Computed values

Hf1 Ta1 V4 (F-43m, no. 216) was studied in r²SCAN, where its ΔHf equals -0.02 eV/atom. Within r²SCAN, Cu1 Pt1 Y1 (Cmcm, no. 63) is found to have an ε1 at 633 nm of -2.9 and an absorptive part ε2 of the complex permittivity for 633 nm light of 13. Within r²SCAN, Al8 Cr4 Sm1 (I4/mmm, no. 139) is found to have a worst-axis ρ0λ of 59.7 ×10⁻¹⁶ Ω m². Within r2SCAN+rVV10, Cs4 Se9 Sn3 Sr1 (R3, no. 146) is found to have a pressure coefficient of the band gap dE_g/dP of 41.3 meV/GPa, a calculated ∂Eg/∂(ln V) of -0.83 eV, a calculated direct-gap volume deformation potential aV of -0.84 eV and a modulus of hydrostatic compression of 20.0 GPa. tetragonal yttrium oxyfluoride (P4/nmm, no. 129) was studied in r2SCAN shifted to the HSE06 gap, where its refractive index at 589 nm (E ⊥ c) equals 1.79 and its RI at 589 nm (along c) equals 1.75. In the lab, it shows a refractive index of 1.728 (tetragonal, at 589 nm, middle principal value) and a refractive index of 1.682 (tetragonal, at 589 nm, least principal value). Sc6CS5 (C2/m) was studied in r²SCAN, where its colour parameter L* equals 50, its a* equals 22, its color parameter b* equals 1 and its CIELAB chroma C* equals 22. Within r2SCAN+U, Ba1 Ca1 F7 V1 (P2₁/c, no. 14) is found to have an average Bader charge of Ba of 1.76 e, an average Bader charge of Ca of 1.69 e, an average Bader charge of V of 2.11 e and an average Bader charge of F of -0.79 e. Within r²SCAN, Eu5 Rh2 (C2/c, no. 15) is found to have a bare plasma frequency ωpl of 1.69 eV, an rms band velocity at the Fermi level of 2.05 ×10⁵ m/s, an interconnect figure of merit ρλ of 40.9 ×10⁻¹⁶ Ω m², a lowest Drude plasma frequency of 1.37 eV, a maximum plasma frequency of 1.87 eV and a ρ × λ (best axis) of 35.6 ×10⁻¹⁶ Ω m². Within r²SCAN, Au1 O6 Rh1 Te1 (P-31c, no. 163) is found to have a mean Bader atomic volume of gold of 16.4 Å3, a mean Bader atomic volume of rhodium of 11.2 Å3, a mean Bader atomic volume of tellurium of 9.0 Å3 and a mean Bader atomic volume of oxygen of 11.8 Å3. Within r²SCAN, Ba3Pb2PaO9 (P-3m1) is found to have a worst-axis ρ0λ of 312 ×10⁻¹⁶ Ω m². C₁₆H₁₂CdN₁₀S₂ (P-1, no. 2) was studied in r2SCAN+rVV10, where its elastic shear modulus equals 6.1 GPa, its tensile modulus equals 16.1 GPa, its transverse contraction ratio equals 0.32, its ρ_calc equals 1.85 g/cm^3, its modulus of hydrostatic compression equals 13.8 GPa and its universal anisotropy index A^U equals 2.8. Mg1 Ni2 P2 (I4/mmm, no. 139) was studied in r²SCAN, where its bare plasma frequency ωpl equals 5.07 eV, its rms band velocity at the Fermi level equals 5.63 ×10⁵ m/s, its interconnect figure of merit ρλ equals 11.1 ×10⁻¹⁶ Ω m², its lowest Drude plasma frequency equals 4.71 eV, its maximum plasma frequency equals 5.74 eV and its ρ × λ (best axis) equals 8.64 ×10⁻¹⁶ Ω m². Within r²SCAN, Li4VTe3O12 (P2) is found to have a splitting between the top valence band and the next same-spin band of 0.42 eV. Within r²SCAN, Mn1 O6 Pu1 Sr1 (P-31c, no. 163) is found to have a density-of-states mass of conduction electrons of 14 mₑ, a Nc at 300 K of 1.4e+21 cm^-3, an energy offset of the next same-spin conduction band of 0.00 eV, an energy distance to the bottom of the conduction band of opposite spin of 0.60 eV, a hole effective mass mh* of 16 mₑ and a hole density-of-states effective mass of 14 mₑ. Within r²SCAN, LaMg6Zn6 (Immm) is found to have a colour parameter L* of 90, an a* of -1, a color parameter b* of 4 and a CIELAB chroma C* of 4. As1 Pb3 Zr5 (P6₃/mcm, no. 193) was studied in r²SCAN, where its DOS at the Fermi level (SOC included) equals 0.45 per eV per atom. Within r²SCAN, dizirconium silicide (P-62m, no. 189) is found to have an unscreened Drude plasma energy of 2.76 eV, a minimum unscreened plasma energy over polarizations of 1.89 eV, an energy of the lowest-lying plasmon of 17.26 eV, a plasmonic figure of merit −ε′/ε″ at 633 nm of 0.25, a solar absorptance at zero transmittance of 45 % and a T_lum (film thickness 10 nm) of 30 %. Within r2SCAN+rVV10, C₈H₁₆Cl₂CuHg₂N₈ (P-1, no. 2) is found to have a mean Bader atomic volume of copper of 10.7 Å3, a mean Bader atomic volume of mercury of 24.9 Å3, a mean Bader atomic volume of carbon of 10.4 Å3, a mean Bader atomic volume of nitrogen of 16.8 Å3, a mean Bader atomic volume of hydrogen of 4.9 Å3 and a mean Bader atomic volume of chlorine of 32.9 Å3. vanadium antimonide (Pnma, no. 62) was studied in r²SCAN, where its electric field gradient (EFG) Vzz at vanadium nuclei equals -2.28 ×10²¹ V/m², its ηQ(V) equals 0.62, its absolute value of the nuclear quadrupole coupling constant of vanadium equals 2.86 MHz, its highest ν_NQR(V) equals 0.588 MHz, its electric field gradient (EFG) Vzz at antimony nuclei equals -15.9 ×10²¹ V/m² and its ηQ(Sb) equals 0.90. Within r²SCAN, In2 S4 Sn1 (Cmcm, no. 63) is found to have an electron effective mass m* of 0.31 mₑ. Within r²SCAN, Cd1 K1 Na1 O2 (C2/c, no. 15) is found to have a volume per atom of 17.1 Å³/atom. Within r2SCAN+rVV10, Ge3 K2 Te5 (C2/m, no. 12) is found to have a ΔHf of -0.44 eV/atom. Ba2 I1 O4 P1 (P2₁/c, no. 14) was studied in r²SCAN, where its volume per atom equals 22.7 Å³/atom. Within r²SCAN, La2 Mg3 Zn1 (R-3m, no. 166) is found to have a volume per atom of 26.1 Å³/atom.